compound; symmetry; system; theory; remark; result
Pd2LaMg10; P-1; Mg_Pd^0, vs. pure elements, 26 atoms/cell; AM05; doubtful: it includes the strain energy of another functional's geometry; defect formation energy 1.23 eV
In2ZrF6; C2/m; (010) surface, 15.5 Å film; HSE12s; -; electron affinity 3.18 eV
Hg6TeS5; P1; -; GGA-PBEsol; -; mean electron mass 0.72 m_e
CaRb2Cl2I2; I4/mmm; (100) surface plane, 13.3 Å thick film; HSE; -; surface energy 0.18 J/m2
CuAu3; R-3m; (11-20) surface plane, 8.5 Å thick film; r2SCAN+SOC; -; density of states within about 0.2 eV of the Fermi level 0.322 states/eV per atom
ZnSeF; C2; (100) surface plane, 6.8 Å thick film; HSE06+BSE; -; "binding energy of the lowest direct exciton 1.816 eV; energy of the lowest bright exciton 2.112 eV"
Ta2PtSe6; C2/m; two-dimensional structure, 2-layer; r2SCAN+rVV10; -; cleavage energy 0.38 J/m2
SmOF; Pnma; (100) surface plane, 6.1 Å thick film; GGA-PBEsol; -; net moment 1.67 μB/atom
Ta4Mo3; R3m; (11-20) surface, 11.3 Å film; r²SCAN; -; density of states within about 0.2 eV of the Fermi level 0.813 states/eV per atom
Na2KBO3; Pmmn; Sr_Na, on 1 of 8 sublattice sites; GGA-PBEsol; -; "calculated widest gap near the Fermi level 2.462 eV; calculated gap between filled and empty levels 0.000 eV"
SrGe2I6; -; Ge_I^0 (next to 1 Ge and 2 Sr) in a sheet, periodic cell with 27 atoms; DFT-LDA; -; electron affinity 5.04 eV
Ga3Pd2Ca; P6/mmm; Ca_i^0, periodic cell with 36 atoms; HSE; -; density of states within about 0.4 eV of the Fermi level 0.341 states/eV per atom
Al5CuRu4; -; slab model of the (110) surface, roughly 9 Å in thickness, corresponding to a {310} face of the cubic parent; r²SCAN; -; work function 4.34 eV
Hg3Cd3SeTe5; P1; V_Hg^0 (next to 4 Te), vs. pure elements, 24 atoms/cell; PET-OMat-S (machine-learned potential); -; defect formation energy 1.63 eV
Pd9Sn2Pb; P-3m1; -; AM05; -; volume 15.9 Å³/atom
Mo2VCsO8; P-3m1; (10-10) surface plane, 9.8 Å thick film; HISS; -; calculated band gap 3.64 eV
rhombohedral HoOF; -; (0001) surface plane, 6.3 Å thick film; r²SCAN; -; largest spin moment on one atom 3.937 μB
PtY3Mg3Si2; P-62m; Pt_Mg^0, vs. pure elements, 27 atoms/cell; rev-vdW-DF2; doubtful: it includes the strain energy of another functional's geometry; defect formation energy -0.76 eV
Ti5C4O; R-3m; N_C (site 1 of 2), on 1 of 16 sublattice sites; r²SCAN; -; density of states within about 0.4 eV of the Fermi level 0.381 states/eV per atom
Al4V2Y; I4/mmm; (101) surface plane, 4.1 Å thick film; GGA-PBEsol; -; surface energy 1.84 J/m2
BiHg6Ag2SbO12; R-3; -; GGA-PBEsol; -; energy of formation -0.58 eV/atom
ordered Cs0.75Na0.25Te; Immm; -; GGA-PBEsol; without LO-TO splitting; top optical phonon 213 cm-1
Ga2Si2O7; P21/c; (010) surface plane, 9.4 Å thick film; SevenNet-l3i5 (machine-learned potential); -; surface energy 1.05 J/m2
wolframite-type NbScO4; P2/c; Mn_Sc, on 1 of 4 sublattice sites; r2SCAN+rVV10; -; "net spin moment of the cell 4 μB; largest spin moment on one atom 3.441 μB"
ordered TaW0.5Mo0.5; F-43m; Ag_Mo, on 1 of 8 sublattice sites; r²SCAN; -; density of states within about 0.4 eV of the Fermi level 0.696 states/eV per atom
TaC; I4/mmm; V_Ta^0, 32-atom supercell at -1.6% (001) epitaxial strain; GGA-PBEsol; -; "mean outward shift of the defect site's first shell of neighbours 0.003 Å; largest shift of a host atom 0.061 Å"
alpha-PbO2; Pbcn; S_O, on 1 of 16 sublattice sites; r2SCAN+rVV10; -; substitution energy 2.49 eV
Pt7Mn; I4/mmm; V_Mn^0, periodic cell with 32 atoms; HSE03; doubtful; net spin moment of the cell 13.84 μB
GaFeRuHf; F-43m; -; HISS; -; calculated band gap 0.00 eV
GeBi2Sb2Te7; P-3m1; Cl substituting for Te (next to 3 Sb), 1 in 21; optB88-vdW; -; "calculated widest gap near the Fermi level 0.311 eV; calculated gap between filled and empty levels 0.000 eV"
PtPd3La4Ge4N4; I-42m; -; GGA-PBEsol; -; energy of formation -1.02 eV/atom
BiVO3; Pnma; (100) surface plane, 11.2 Å thick film; r²SCAN; -; electron affinity 3.62 eV